free-standing TiO<sub>2</sub> in the rutile structure (P42/mnm, (110) slab, thickness = 4 cation layers) (double-sided adsorption, 2 H<sub>2</sub>O per side per (2×1) cell of 38 Å²) was studied in LDA on r2SCAN+rVV10 geometries (remark: not checked against measurements; these methods wrongly put other TiO2 phases below rutile), where its energy with respect to bulk rutile (P42/mnm) and gas-phase H<sub>2</sub>O at 0 K equals -116.2 meV per cation.